Calculated properties

At the rev-vdW-DF2 level, bare β-Mo2N(001) shows a d-band center of surface-layer Mo relative to the Fermi level of -0.27 eV.